Calculated properties

AsAu₂Ba₂Sn in P6̄m2; r2SCAN; average net Bader charge per Ba atom: 1.36 e; average net Bader charge per Au atom: -0.85 e; average net Bader charge per Sn atom: -0.25 e; average net Bader charge per As atom: -0.78 e
CuGePd in C2/m; r2SCAN; average net Bader charge per Pd atom: -0.31 e; average net Bader charge per Cu atom: 0.04 e; average net Bader charge per Ge atom: 0.27 e